DFT results

## WMo3O12 (Pm)
rVV10 results
minimum first-shell distance around O: 1.688 angstrom
largest O–ligand distance in the first coordination shell: 1.965 angstrom

## K4SnS4 (P-43m), +1.5% biaxial strain parallel to (001)
PBEsol+D3(BJ) results
strain energy per atom: 1.636 meV/atom
mean in-plane normal stress in the tension-positive convention: 0.722 GPa

## HGaO2 (Pmn21), on the lattice of HInO2
PBEsol results
remark: without LO-TO splitting
ω_max(Γ): 3119 1/cm

## TiSO5 (Pnma)
PBEsol0 results
calculated band gap: 4.4 eV

## CaBaHf2O6 (P4/mmm)
PBE results
arithmetic mean of the Voigt and Reuss shear moduli: 91.29 GPa
modulus of elasticity (Hill average): 230.5 GPa
second-order elastic constant C11: 328.4 GPa
second-order elastic constant C12: 82.95 GPa
second-order elastic constant C13: 75.57 GPa

## SnPbSeTe (Cm)
PBEsol results
average volume per atom: 30 Å³ per atom

## Ag7MnAs4 (P-42m)
MACE-MPA-0 (machine-learned potential) results
remark: without LO-TO splitting
ω_max(Γ): 222 1/cm

## Ni3AuAg2 (P-3m1)
MACE-MPA-0 (machine-learned potential) results
remark: without LO-TO splitting
ω_max(Γ): 186 1/cm